Task: estimate the r²SCAN+U+rVV10 result for the cesium rubidium manganese chloride Cs2RbMnCl6 (I4/mmm, No. 139).
Answer: effective mass of electrons in the (001) plane 0.89 m₀

Q: What does r²SCAN+U give for AmFeMnBiO6 (P2_1, No. 4)?
A: The electron effective mass along the b axis is 1.2 m₀, the conduction-band effective mass 24° off the bc-plane normal is 1.2 m₀ and the effective mass of electrons at an angle of 12° to [101] is 2.8 m₀.

Task: estimate the r²SCAN+rVV10 result for C15H9Br3N2O2 (P1, No. 1).
Answer: effective mass of electrons at an angle of 3° to the crystallographic b axis 16 m₀, effective mass of electrons at an angle of 5° to [10−1] 33 m₀ and effective mass of electrons at an angle of 11° to [1−11] 42 m₀

Q: What does r²SCAN give for the rubidium indium vanadium oxide Rb3InV2O8 (P-3m1, No. 164)?
A: The effective mass of electrons in the (001) plane is 4.8 m₀.

Task: estimate the r²SCAN result for K5GaO4 (Pmmn).
Answer: effective electron mass in the a direction 0.43 m₀, electron effective mass along the b axis 0.46 m₀ and conduction-band effective mass along c 0.50 m₀

Task: estimate the r²SCAN+rVV10 result for N2H8MoS4 (Pnma, No. 62).
Answer: electron effective mass along the b axis 0.75 m₀, conduction-band effective mass along c 1.6 m₀ and effective electron mass in the a direction 1.7 m₀

Task: estimate the r²SCAN+rVV10 result for C10H6CdN10O6 (C2/c, No. 15).
Answer: conduction-band effective mass along c 29 m₀

Q: What does r²SCAN give for Pr2SiO4Te (P2_1/c, No. 14)?
A: The electron effective mass along the b axis is 1.4 m₀, the conduction-band effective mass along c is 1.4 m₀ and the effective mass of electrons normal to the (100) plane is 8.2 m₀.

Q: What does r²SCAN+U+rVV10 give for the cobalt manganese oxide Co2MnO6 (Cmce, No. 64)?
A: The effective electron mass in the a direction is 1.7 m₀, the electron effective mass along the b axis is 1.8 m₀ and the conduction-band effective mass along c is 30 m₀.

Task: estimate the r²SCAN+rVV10 result for C12H12Cu2N8 (P2_1/c, No. 14).
Answer: effective electron mass at 6° to the a direction 19 m₀ and electron effective mass along the b axis 36 m₀

Q: What does r²SCAN give for the barium neptunium oxide Ba3NpO6 (C2/m, No. 12)?
A: The effective mass mn* for electrons 10° away from the c axis is 16 m₀, the electron effective mass along the b axis is 28 m₀ and the conduction-band effective mass 10° off the bc-plane normal is 38 m₀.

Q: What does r²SCAN give for the calcium vanadium nitride Ca2VN3 (C2/c, No. 15)?
A: The effective electron mass in the a direction is 0.84 m₀ and the electron effective mass along the b axis is 4.1 m₀.

Q: What does r²SCAN give for FrSr2Nb3O10 (P4/mmm)?
A: The effective mass of electrons in the (001) plane is 0.30 m₀.

Task: estimate the r²SCAN result for Ga2TeS2 (Cc, No. 9).
Answer: electron effective mass at 3° from the normal to the ab plane 0.17 m₀, effective electron mass at 3° to the a direction 0.30 m₀ and electron effective mass along the b axis 0.32 m₀

Q: What does r²SCAN+rVV10 give for In5ICl4 (C2/m)?
A: The effective electron mass at 8° to the a direction is 0.23 m₀, the electron effective mass along the b axis is 0.41 m₀ and the electron effective mass at 8° from the normal to the ab plane is 0.64 m₀.

Q: What does r²SCAN+rVV10 give for the potassium scandium plutonium telluride K2ScPuTe4 (P2/m, No. 10)?
A: The electron effective mass along the b axis is 4.3 m₀ and the effective electron mass in the a direction is 9.9 m₀.

Q: What does r²SCAN give for RbCrUO6(OH)·H2O (P2_1/c, No. 14)?
A: The electron effective mass along the b axis is 3.2 m₀ and the conduction-band effective mass along c is 10 m₀.

Q: What does r²SCAN give for Ba2B2O5 (P2_1/c, No. 14)?
A: The me* (⊥ ab) is 0.52 m₀, the electron effective mass along the b axis is 0.56 m₀ and the effective electron mass in the a direction is 0.61 m₀.

Task: estimate the r²SCAN+U+rVV10 result for TiBr3 (P-1).
Answer: effective electron mass at 10° to the a direction 3.1 m₀, effective mass of electrons at an angle of 24° to [01−1] 3.9 m₀ and electron effective mass at 18° from the normal to the ab plane 8.4 m₀

Task: estimate the r²SCAN result for CaPdScO4 (C2/c).
Answer: conduction-band effective mass 9° off the bc-plane normal 0.81 m₀, electron effective mass along the b axis 1.7 m₀ and effective mass mn* for electrons 9° away from the c axis 3.6 m₀

Task: estimate the r²SCAN+U result for tavorite-type VPO4F.
Answer: effective mass mn* for electrons 22° away from the c axis 1.6 m₀, conduction-band effective mass 22° off the bc-plane normal 2.7 m₀ and electron effective mass along the b axis 6.2 m₀

Q: What does r²SCAN+rVV10 give for CaCsPSe4 (P2_1/m, No. 11)?
A: The electron effective mass along the b axis is 0.44 m₀, the electron effective mass at 19° from the normal to the ab plane is 0.75 m₀ and the effective electron mass at 19° to the a direction is 1.2 m₀.

Task: estimate the r²SCAN+rVV10 result for the cesium copper zinc chloride CsCuZn2Cl6 (C2/c, No. 15).
Answer: electron effective mass at 29° from the normal to the ab plane 0.43 m₀, effective mass of electrons at an angle of 5° to [10−1] 0.52 m₀ and electron effective mass along the b axis 0.58 m₀

Task: estimate the r²SCAN+rVV10 result for the yttrium manganese indium telluride YMnInTe3 (Cmcm, No. 63).
Answer: conduction-band effective mass along c 0.92 m₀, electron effective mass along the b axis 1.6 m₀ and effective electron mass in the a direction 1.9 m₀

Task: estimate the r²SCAN+rVV10 result for BeN2H6Cl2 (P2_1/c, No. 14).
Answer: conduction-band effective mass 12° off the bc-plane normal 0.47 m₀ and effective mass of electrons in the plane perpendicular to that direction 0.46 m₀

Task: estimate the r²SCAN+rVV10 result for C28H36N2O4S2 (P-1).
Answer: effective mass of electrons at an angle of 5° to the crystallographic b axis 1.3 m₀ and conduction-band effective mass 6° off the bc-plane normal 5.0 m₀

Q: What does r²SCAN+rVV10 give for C15H9NO6 (P-1, No. 2)?
A: The effective mass of electrons at an angle of 18° to [011] is 26 m₀.

Task: estimate the r²SCAN+rVV10 result for FeAs2O (Pmc2_1, No. 26).
Answer: effective electron mass in the a direction 0.32 m₀, electron effective mass along the b axis 0.57 m₀ and conduction-band effective mass along c 0.86 m₀

Q: What does r²SCAN+U give for TlNiInF6 (P312)?
A: The effective mass of electrons in the (001) plane is 0.62 m₀ and the conduction-band effective mass along c is 0.59 m₀.

Q: What does r²SCAN+rVV10 give for C16H17NO3S2 (P-1, No. 2)?
A: The effective electron mass at 2° to the a direction is 1.1 m₀ and the effective electron mass at 13° to the b* axis is 5.5 m₀.

Task: estimate the r²SCAN result for BiBaBS4 (P2_1/m, No. 11).
Answer: electron effective mass along the b axis 0.30 m₀, effective mass of electrons at an angle of 3° to [101] 1.0 m₀ and effective mass of electrons at an angle of 19° to [10−1] 2.9 m₀

Q: What does r²SCAN+U give for FeTi2O2(PO4)2 (P21/c)?
A: The electron effective mass along the b axis is 4.4 m₀, the electron effective mass at 16° from the normal to the ab plane is 7.6 m₀ and the effective electron mass at 16° to the a direction is 17 m₀.